DFT results

2D heterostructure MoSe2/ZrNI / r²SCAN+rVV10 with HSE06 band edges (remark: this method failed a lab check: barrier for holes) / hole barrier from the lower sheet into the upper 0.226 eV
2D heterostructure Ca(OH)2/GaSe / r²SCAN+rVV10 with HSE06 band edges (remark: this method failed a lab check: barrier for holes) / hole barrier from the lower sheet into the upper -0.210 eV